{"compound": "tetragonal RbK2AuO", "space_group": "No. 123", "method": "PW91", "remark": "doubtful", "harmonic mean of the directional hole effective masses [m_e]": 1.738}
{"compound": "Ca4Zr4S7O5", "space_group": "P1", "method": "GGA-PBE", "remark": "doubtful", "harmonic mean of the directional hole effective masses [m_e]": 2.352}
{"compound": "monoclinic Sn2PtSSe5", "space_group": "No. 8", "method": "r2SCAN+D3(BJ)", "harmonic mean of the directional hole effective masses [m_e]": 0.416}
{"compound": "orthorhombic As3N5", "space_group": "No. 44", "method": "GLLB-SC", "harmonic mean of the directional hole effective masses [m_e]": 1.600}
{"compound": "rhombohedral Li2MgC2O6", "space_group": "No. 148", "method": "GGA-PBE", "harmonic mean of the directional hole effective masses [m_e]": 4.697, "elastic stiffness c11 [GPa]": 168.4, "elastic stiffness c12 [GPa]": 24.24, "elastic stiffness c13 [GPa]": -11.71, "elastic stiffness c33 [GPa]": 62.34, "elastic stiffness c44 [GPa]": 0.78}
{"compound": "calcite-type zinc(II) carbonate", "method": "DFT-LDA", "harmonic mean of the directional hole effective masses [m_e]": 1.585}
{"compound": "monoclinic zirconium(IV) silicate", "space_group": "No. 3", "method": "GGA-PBEsol", "remark": "doubtful", "harmonic mean of the directional hole effective masses [m_e]": 2.916}
{"compound": "CsTlClBr", "space_group": "P4mm", "method": "GGA-PBE", "harmonic mean of the directional hole effective masses [m_e]": 0.595, "VRH shear modulus G [GPa]": 4.56, "VRH-averaged elastic modulus E [GPa]": 12.01, "elastic stiffness c11 [GPa]": 20.63, "elastic stiffness c12 [GPa]": 12.82}
{"compound": "monoclinic SnGeS4", "space_group": "No. 10", "system": "isolated sheet, layer number N = 1", "method": "DFT-LDA", "harmonic mean of the directional hole effective masses [m_e]": 0.462}
{"compound": "trigonal CaH2O2", "space_group": "No. 164", "system": "isolated sheet, layer count 3", "method": "PBE+D3(BJ)", "harmonic mean of the directional hole effective masses [m_e]": 1.235}
{"compound": "beta-gallium monosulfide", "space_group": "No. 194", "system": "isolated sheet, layer number N = 1", "method": "DFT-LDA", "remark": "doubtful", "harmonic mean of the directional hole effective masses [m_e]": 3.432}
{"compound": "rhombohedral indium(II) telluride", "space_group": "No. 160", "system": "isolated sheet, layer number N = 1", "method": "r2SCAN+D3(BJ)", "harmonic mean of the directional hole effective masses [m_e]": 2.785}
{"compound": "monoclinic Rb4PdPtC4", "space_group": "No. 12", "method": "GGA-PBE", "remark": "doubtful", "harmonic mean of the directional hole effective masses [m_e]": 0.623}
{"compound": "monoclinic Ge4S2SeTe", "space_group": "No. 6", "method": "rev-vdW-DF2", "harmonic mean of the directional hole effective masses [m_e]": 0.450}
{"compound": "double perovskite K2AgSbCl6", "method": "GGA-PBEsol", "harmonic mean of the directional hole effective masses [m_e]": 0.348, "maximum phonon frequency at Γ (simulation cell) [cm⁻¹]": 281.2}
{"compound": "monoclinic HfSn3Se2S6", "space_group": "No. 12", "method": "r2SCAN+rVV10", "remark": "doubtful", "harmonic mean of the directional hole effective masses [m_e]": 0.548}